Calculated properties

Compound  Space group  Case  expt.  Method  Calculated smallest direct gap [eV]
Sc2O3  Ia-3  on the lattice of In2O3  unstrained Sc2O3 (bixbyite, Ia-3): band gap 6.3 eV  GGA-PBE  3.665